Simulation summary

SevenNet-0+D3(BJ) (machine-learned potential) run on ordered Cd0.25Zn0.75Se [#25], I_Se (next to 4 Zn), under +1.2% of biaxial strain in the (100) plane ({110} on the underlying cubic axes), 1 in 16 finished: substitution energy E_sub = -0.07 eV
PBEsol run on GaNi2Sb [#31] finished: a-axis length = 3.635 Å, unit-cell parameter b = 5.532 Å, lattice parameter c = 5.870 Å, ρ = 8.690 g cm⁻³, average nearest-neighbor distance ⟨dNN⟩ = 2.421 Å, shortest nearest-neighbor distance = 2.385 Å
PBE run on Sb2SSeTe, sheet (remark: doubtful) finished: E_vac − E_VBM = 5.75 eV
PBEsol run on B1 yttrium nitride(001) surface, 9.8 Å film (remark: doubtful: it includes the strain energy of another functional's geometry) finished: surface energy = 1.15 J m-2
rVV10 run on WC-type tantalum nitride finished: density of states N(E) averaged over approximately EF ± 0.4 eV = 0.053 states/eV per atom
PBE run on ordered W0.5Mo0.5Si2 [#12] finished: average volume per atom = 13.6 Å³ per atom
r²SCAN run on Ba2Cu3LuO6(101) surface [#123], 3.6 Å film finished: density of states N(E) averaged over approximately EF ± 0.2 eV = 1.067 states/eV per atom
RPBE run on AlAs3Ga2 [#119] finished: theoretical widest gap in the density of states around EF = 0.704 eV, theoretical occupied-unoccupied gap = 0.704 eV